DFT results

[HSEsol] Ni3Cd [Pmm2]: computed VBM–CBM gap = 0.00 eV
[PET-OMat-S (machine-learned potential)] scheelite-type BaMoO4 [I41/a], -3% biaxial strain in the (001) plane: E(ε) − E(0) = 9.952 meV per atom, mean biaxial stress (tension positive) = -3.180 GPa
[PBE] Mg2VPt5B2 [P4/mbm]: net spin moment = 0.00 μB/atom
[r2SCAN] CoPtCuAl6 [P4mm]: near-Fermi-level density of states (DOS, window half-width ≈ 0.2 eV) = 0.458 states/eV per atom